Calculated properties

With LDA, we obtain for Co3Ni(1 0 0) surface [Pmmn] (4.0 Å film) a total magnetic moment per atom of 1.52 μ_B/atom. Calculations on an arsenic dopant on a sulfur site (next to 4 Cd) in ordered Cd0.5Zn0.5S [Pmm2] (1 in 12) with HSE06 (remark: doubtful) yield a total magnetic moment per cell of 0.000 μB and a max. atomic spin moment m_s of 0.000 μB. Calculations on V2Te3 [C2/m] with r2SCAN+D3(BJ)+SOC yield a theoretical energy gap of 0.00 eV. Calculations on Ba8Pt3S [R-3m] with HSEsol yield a DOS within ~0.4 eV of E_F of 0.594 states/eV per atom, a polycrystalline shear modulus in the Voigt-Reuss-Hill approximation of 6.72 GPa, a VRH Young's modulus of 17.72 GPa, an elastic stiffness constant C11 of 35.69 GPa, an elastic stiffness constant C12 of 12.94 GPa and an elastic stiffness constant C13 of 8.35 GPa.